First-principles data

formula  symmetry  system  theory  remark  result
Rb2ZrCl4Br2  I4/m  -  HSE06 hybrid DFT  -  cell length a 7.427 angstrom; c lattice constant 10.85 angstrom; mass per unit volume 3.127 g/cm³; ⟨d_NN⟩ 2.726 angstrom; separation of the closest pair of atoms 2.459 angstrom
Cs4HBr3  Cmmm  -  HSE06 hybrid DFT  -  cell length a 10.18 angstrom; b-axis length 14.36 angstrom; c lattice constant 5.081 angstrom
Zr4FeNi  I422  -  r2SCAN meta-GGA  -  cell length a 6.317 angstrom; c lattice constant 5.584 angstrom
Fe5GaGe2  I4/mmm  -  GGA-PBEsol  -  cell length a 5.657 angstrom; c lattice constant 5.677 angstrom
TaNb2CN2  P3m1  B(C) center (site 1 of 2), substituted fraction x = 1/8  r2SCAN meta-GGA  -  cell length a 3.010 angstrom; c lattice constant 16.57 angstrom; average bond length at the dopant site (6 nearest neighbors) 2.206 angstrom; ΔV_atom/V_atom 0.392 %
Ti2CrIr  P4/mmm  Pt(Ir) center, substituted fraction x = 1/8  r2SCAN meta-GGA  doubtful: the cells may be in different spin or electronic states, so their differences needn't come from the stated change  cell length a 4.367 angstrom; c lattice constant 3.037 angstrom; average bond length at the dopant site (8 nearest neighbors) 2.684 angstrom; ΔV_atom/V_atom 1.847 %
TaNbW2S8  P-6m2  -  r2SCAN+D3(BJ)  -  cell length a 3.244 angstrom; c lattice constant 24.56 angstrom
Cs2NaAuF6  I4/mmm  Cl substituting for F (6-fold site), 1 in 18  r2SCAN meta-GGA  -  cell length a 6.123 angstrom; c lattice constant 10.07 angstrom; average distance from the dopant site to its nearest neighbor 2.219 angstrom; ΔV_atom/V_atom 3.909 %
MoSTe  Pnma  N(S) center, substituted fraction x = 1/8  r2SCAN+D3(BJ)  -  cell length a 13.94 angstrom; b-axis length 3.329 angstrom; c lattice constant 5.683 angstrom; average bond length at the dopant site (3 nearest neighbors) 1.982 angstrom; ΔV_atom/V_atom -0.855 %
LaMnRhGe2  I-4m2  -  GGA-PBEsol  -  cell length a 4.093 angstrom; c lattice constant 10.72 angstrom
Na3InCl6  R-3  -  r2SCAN meta-GGA  -  cell length a 6.977 angstrom; c lattice constant 17.84 angstrom
Y4InS2  P21/m  Ga(In) center, substituted fraction x = 1/4  r2SCAN meta-GGA  -  cell length a 3.950 angstrom; b-axis length 13.48 angstrom; c lattice constant 6.834 angstrom; average bond length at the dopant site (6 nearest neighbors) 3.034 angstrom; ΔV_atom/V_atom -1.054 %
K2GeSe3  P-1  Cl(Se) center (site 1 of 3), substituted fraction x = 1/18  HSE06 hybrid DFT  -  cell length a 6.887 angstrom; b-axis length 7.624 angstrom; c lattice constant 8.695 angstrom; average distance from the dopant site to its nearest neighbor 3.016 angstrom; ΔV_atom/V_atom -0.187 %
hexagonal Mg3BN3  -  Fe(Mg) center (4-fold site), substituted fraction x = 1/18  r2SCAN meta-GGA  -  cell length a 3.529 angstrom; c lattice constant 15.96 angstrom; average bond length at the dopant site (4 nearest neighbors) 2.095 angstrom; ΔV_atom/V_atom -0.306 %
Zr2Rh2Ag  P4/mbm  Ti(Zr) center, substituted fraction x = 1/12  r2SCAN meta-GGA  -  cell length a 7.516 angstrom; c lattice constant 3.178 angstrom; average bond length at the dopant site (6 nearest neighbors) 2.645 angstrom; ΔV_atom/V_atom -1.093 %
Ga2AlN3  P3m1  C substituting for N (site 2 of 6), 4.17% C  r2SCAN meta-GGA  -  cell length a 3.160 angstrom; c lattice constant 15.47 angstrom; average bond length at the dopant site (4 nearest neighbors) 1.957 angstrom; ΔV_atom/V_atom 0.550 %